Relaxed structures from a DFT study of the aqueous cleavage of the W-O bond of WO2(OH)-OWO2OH (a cluster model of WO3) by water; 1 further explicit water, hydrolysis

They can include metastable forms and fragments. Learned potentials proposed many of the starting structures.

The reactants' complex (6 H, 9 O and 2 W atoms, singlet), relaxed in B3LYP-D4 in a continuum of water:
17
pbc="F F F"
O 0.764 0.46 -2.691
W 0.389 -0.737 -1.496
O 1.509 -2.022 -1.795
O -1.169 -1.56 -2.269
O 1.358 0.148 0.002
W 1.204 0.844 1.702
O 2.761 0.831 2.459
O 0.139 -0.219 2.583
O 0.438 2.566 1.7
O -1.292 0.743 -0.764
O -0.498 -1.872 0.328
H -1.942 -0.998 -2.442
H 0.99 3.363 1.784
H -1.816 0.435 -0.006
H -0.969 1.626 -0.515
H -0.447 -1.455 1.215
H -1.42 -2.152 0.207

The products' complex (6 H, 9 O and 2 W atoms, singlet), relaxed in B3LYP-D4 in a continuum of water:
17
pbc="F F F"
O 1.903 0.772 1.567
W 0.964 -0.795 1.953
O -0.72 -0.415 2.224
O 1.631 -1.481 3.394
O 1.14 -2.056 0.594
W -1.016 1.975 -0.692
O -1.111 0.672 -2.018
O -1.708 3.426 -1.33
O 0.647 2.279 -0.249
O 0.072 -1.697 -1.815
O -1.986 1.483 0.825
H 0.706 -1.938 -0.305
H -0.634 -0.211 -1.949
H -0.577 -2.39 -2.027
H 0.775 -1.798 -2.48
H -1.58 0.78 1.411
H 1.495 1.395 0.898
